First-principles data

formula; case; theory; d_min(O_ads-Ta_surf) [angstrom]
adsorbed acacH (enol) on the bare TaC(100) surface; molecular adsorbate, areal density 0.78 nm⁻²; vdW-DF2; 2.07